Computed values

We ran PW91 on Hf substituting for Y in YPtSb in F-43m (1 in 8) (remark: doubtful: it includes the strain energy of another functional's geometry) and found that its ΔE_sub is 1.4 eV.
When the point defect Mn_W (next to 2 C and 4 N) in monoclinic Nb2W2CN3 in Pm, monoclinic (1 in 6) is calculated with PET-OMat-S (machine-learned potential), the ΔE_sub is 0.5 eV.